Relaxed structures from a DFT study of Ni3Al (Pm-3m); L12 structure, in shear on (111) along [11-2]

They can include metastable forms, forms that only their symmetry keeps from distorting, and reference structures, such as a clean host or a free molecule. Many lattices were held, and may come from another functional.

The crystal (Ni3Al, net moment 0.7 μB), relaxed in PBEsol with the lattice free:
{"group": "Pm-3m", "cell": {"a": 3.522}, "sites": [["Al", "1a", 0, 0, 0], ["Ni", "3c", 0, 0.5, 0.5]]}

The crystal (Ni3Al, net moment 0.7 μB), relaxed in PBEsol with its shear strain held at 1.4% and its other strains free:
{"group": "C2/m", "cell": {"a": 5.009, "b": 4.994, "c": 3.492, "beta": 90.11}, "sites": [["Al", "2a", 0, 0, 0], ["Ni", "2b", 0, 0.5, 0], ["Ni", "4f", 0.25, 0.25, 0.5]]}

The crystal (Ni3Al, net moment 0.7 μB), relaxed in PBEsol with its shear strain held at 3.5% and its other strains free:
{"group": "C2/m", "cell": {"a": 5.053, "b": 5.015, "c": 3.447, "beta": 90.23}, "sites": [["Al", "2a", 0, 0, 0], ["Ni", "2b", 0, 0.5, 0], ["Ni", "4f", 0.25, 0.25, 0.5]]}

The crystal (Ni3Al, net moment 0.6 μB), relaxed in PBEsol with its shear strain held at 7% and its other strains free:
{"group": "C2/m", "cell": {"a": 5.127, "b": 5.053, "c": 3.373, "beta": 90.33}, "sites": [["Al", "2a", 0, 0, 0], ["Ni", "2b", 0, 0.5, 0], ["Ni", "4f", 0.25, 0.25, 0.5]]}

The crystal (Ni3Al, net moment 0.5 μB), relaxed in PBEsol with its shear strain held at 10.5% and its other strains free:
{"group": "C2/m", "cell": {"a": 5.202, "b": 5.096, "c": 3.298, "beta": 90.33}, "sites": [["Al", "2a", 0, 0, 0], ["Ni", "2b", 0, 0.5, 0], ["Ni", "4f", 0.25, 0.25, 0.5]]}

The crystal (Ni3Al), relaxed in PBEsol with its shear strain held at 14% and its other strains free:
{"group": "C2/m", "cell": {"a": 5.277, "b": 5.14, "c": 3.224, "beta": 90.28}, "sites": [["Al", "2a", 0, 0, 0], ["Ni", "2b", 0, 0.5, 0], ["Ni", "4f", 0.25, 0.25, 0.5]]}

The crystal (Ni3Al), relaxed in PBEsol with its shear strain held at 21% and its other strains free:
{"group": "C2/m", "cell": {"a": 5.438, "b": 5.217, "c": 3.087, "beta": 90.18}, "sites": [["Al", "2a", 0, 0, 0], ["Ni", "2b", 0, 0.5, 0], ["Ni", "4f", 0.25, 0.25, 0.5]]}

The crystal (Ni3Al), relaxed in PBEsol with its shear strain held at 24.5% and its other strains free:
{"group": "C2/m", "cell": {"a": 5.522, "b": 5.252, "c": 3.023, "beta": 90.11}, "sites": [["Al", "2a", 0, 0, 0], ["Ni", "2b", 0, 0.5, 0], ["Ni", "4f", 0.25, 0.25, 0.5]]}

The crystal (Ni3Al), relaxed in PBEsol with its shear strain held at 17.5% and its other strains free:
{"group": "C2/m", "cell": {"a": 5.356, "b": 5.18, "c": 3.154, "beta": 90.23}, "sites": [["Al", "2a", 0, 0, 0], ["Ni", "2b", 0, 0.5, 0], ["Ni", "4f", 0.25, 0.25, 0.5]]}

The crystal (Ni3Al, net moment 0.9 μB), relaxed in r2SCAN with the lattice free:
{"group": "Pm-3m", "cell": {"a": 3.524}, "sites": [["Al", "1a", 0, 0, 0], ["Ni", "3c", 0, 0.5, 0.5]]}

The crystal (Ni3Al, net moment 0.9 μB), relaxed in r2SCAN with its shear strain held at 1.4% and its other strains free:
{"group": "C2/m", "cell": {"a": 5.012, "b": 4.997, "c": 3.494, "beta": 90.11}, "sites": [["Al", "2a", 0, 0, 0], ["Ni", "2b", 0, 0.5, 0], ["Ni", "4f", 0.25, 0.25, 0.5]]}

The crystal (Ni3Al, net moment 0.9 μB), relaxed in r2SCAN with its shear strain held at 3.5% and its other strains free:
{"group": "C2/m", "cell": {"a": 5.056, "b": 5.019, "c": 3.449, "beta": 90.22}, "sites": [["Al", "2a", 0, 0, 0], ["Ni", "2b", 0, 0.5, 0], ["Ni", "4f", 0.25, 0.25, 0.5]]}

The crystal (Ni3Al, net moment 0.9 μB), relaxed in r2SCAN with its shear strain held at 7% and its other strains free:
{"group": "C2/m", "cell": {"a": 5.132, "b": 5.053, "c": 3.377, "beta": 90.37}, "sites": [["Al", "2a", 0, 0, 0], ["Ni", "2b", 0, 0.5, 0], ["Ni", "4f", 0.25, 0.25, 0.5]]}

The crystal (Ni3Al, net moment 0.9 μB), relaxed in r2SCAN with its shear strain held at 10.5% and its other strains free:
{"group": "C2/m", "cell": {"a": 5.21, "b": 5.089, "c": 3.305, "beta": 90.39}, "sites": [["Al", "2a", 0, 0, 0], ["Ni", "2b", 0, 0.5, 0], ["Ni", "4f", 0.25, 0.25, 0.5]]}

The crystal (Ni3Al, net moment 0.8 μB), relaxed in r2SCAN with its shear strain held at 14% and its other strains free:
{"group": "C2/m", "cell": {"a": 5.289, "b": 5.128, "c": 3.234, "beta": 90.36}, "sites": [["Al", "2a", 0, 0, 0], ["Ni", "2b", 0, 0.5, 0], ["Ni", "4f", 0.25, 0.25, 0.5]]}

The crystal (Ni3Al, net moment 0.8 μB), relaxed in r2SCAN with its shear strain held at 17.5% and its other strains free:
{"group": "C2/m", "cell": {"a": 5.371, "b": 5.164, "c": 3.166, "beta": 90.29}, "sites": [["Al", "2a", 0, 0, 0], ["Ni", "2b", 0, 0.5, 0], ["Ni", "4f", 0.25, 0.25, 0.5]]}

The crystal (Ni3Al, net moment 0.7 μB), relaxed in r2SCAN with its shear strain held at 21% and its other strains free:
{"group": "C2/m", "cell": {"a": 5.452, "b": 5.199, "c": 3.098, "beta": 90.2}, "sites": [["Al", "2a", 0, 0, 0], ["Ni", "2b", 0, 0.5, 0], ["Ni", "4f", 0.25, 0.25, 0.5]]}

The crystal (Ni3Al, net moment 0.9 μB), relaxed in r2SCAN with its shear strain held at 12.25% and its other strains free:
{"group": "C2/m", "cell": {"a": 5.249, "b": 5.109, "c": 3.269, "beta": 90.39}, "sites": [["Al", "2a", 0, 0, 0], ["Ni", "2b", 0, 0.5, 0], ["Ni", "4f", 0.25, 0.25, 0.5]]}

The crystal (Ni3Al, net moment 0.8 μB), relaxed in r2SCAN with its shear strain held at 15.24% and its other strains free:
{"group": "C2/m", "cell": {"a": 5.318, "b": 5.141, "c": 3.21, "beta": 90.34}, "sites": [["Al", "2a", 0, 0, 0], ["Ni", "2b", 0, 0.5, 0], ["Ni", "4f", 0.25, 0.25, 0.5]]}

The crystal (Ni3Al, net moment 0.8 μB), relaxed in RPBE with the lattice free:
{"group": "Pm-3m", "cell": {"a": 3.598}, "sites": [["Al", "1a", 0, 0, 0], ["Ni", "3c", 0, 0.5, 0.5]]}

The crystal (Ni3Al, net moment 0.8 μB), relaxed in RPBE with its shear strain held at 1.4% and its other strains free:
{"group": "C2/m", "cell": {"a": 5.118, "b": 5.102, "c": 3.568, "beta": 90.11}, "sites": [["Al", "2a", 0, 0, 0], ["Ni", "2b", 0, 0.5, 0], ["Ni", "4f", 0.25, 0.25, 0.5]]}

The crystal (Ni3Al, net moment 0.8 μB), relaxed in RPBE with its shear strain held at 3.5% and its other strains free:
{"group": "C2/m", "cell": {"a": 5.164, "b": 5.123, "c": 3.523, "beta": 90.24}, "sites": [["Al", "2a", 0, 0, 0], ["Ni", "2b", 0, 0.5, 0], ["Ni", "4f", 0.25, 0.25, 0.5]]}

The crystal (Ni3Al, net moment 0.8 μB), relaxed in RPBE with its shear strain held at 7% and its other strains free:
{"group": "C2/m", "cell": {"a": 5.241, "b": 5.16, "c": 3.449, "beta": 90.36}, "sites": [["Al", "2a", 0, 0, 0], ["Ni", "2b", 0, 0.5, 0], ["Ni", "4f", 0.25, 0.25, 0.5]]}

The crystal (Ni3Al, net moment 0.7 μB), relaxed in RPBE with its shear strain held at 10.5% and its other strains free:
{"group": "C2/m", "cell": {"a": 5.32, "b": 5.2, "c": 3.374, "beta": 90.36}, "sites": [["Al", "2a", 0, 0, 0], ["Ni", "2b", 0, 0.5, 0], ["Ni", "4f", 0.25, 0.25, 0.5]]}

The crystal (Ni3Al, net moment 0.3 μB), relaxed in RPBE with its shear strain held at 17.5% and its other strains free:
{"group": "C2/m", "cell": {"a": 5.475, "b": 5.29, "c": 3.225, "beta": 90.24}, "sites": [["Al", "2a", 0, 0, 0], ["Ni", "2b", 0, 0.5, 0], ["Ni", "4f", 0.25, 0.25, 0.5]]}

The crystal (Ni3Al, net moment 0.7 μB), relaxed in RPBE with its shear strain held at 12.25% and its other strains free:
{"group": "C2/m", "cell": {"a": 5.359, "b": 5.222, "c": 3.337, "beta": 90.35}, "sites": [["Al", "2a", 0, 0, 0], ["Ni", "2b", 0, 0.5, 0], ["Ni", "4f", 0.25, 0.25, 0.5]]}

The crystal (Ni3Al, net moment 0.5 μB), relaxed in RPBE with its shear strain held at 15.75% and its other strains free:
{"group": "C2/m", "cell": {"a": 5.437, "b": 5.266, "c": 3.263, "beta": 90.28}, "sites": [["Al", "2a", 0, 0, 0], ["Ni", "2b", 0, 0.5, 0], ["Ni", "4f", 0.25, 0.25, 0.5]]}

The crystal (Ni3Al, net moment 0.6 μB), relaxed in RPBE with its shear strain held at 14% and its other strains free:
{"group": "C2/m", "cell": {"a": 5.398, "b": 5.243, "c": 3.3, "beta": 90.32}, "sites": [["Al", "2a", 0, 0, 0], ["Ni", "2b", 0, 0.5, 0], ["Ni", "4f", 0.25, 0.25, 0.5]]}
